Calculated properties

[DFT-r2SCAN] LaGdFe₂O₆ [Pm, monoclinic] (remark: the magnetic order is undecided): largest atomic moment = 6.88 μB, magnetisation = 0.66 T, lead of parallel spins over the best other order = -77.5 meV per magnetic atom
[DFT-r2SCAN] AlZr₆N₈ [P3m1, trigonal]: volume = 12.1 Å³ per atom
[DFT-HSE06] InAl(BO₃)₂ [R3̄, rhombohedral]: calculated least direct gap = 6.06 eV, calculated band gap with spin-orbit coupling = 6.00 eV
[DFT-r2SCAN] Hg3Ta4O12 [R3m], (11-23) surface: surface energy = 0.70 J/m²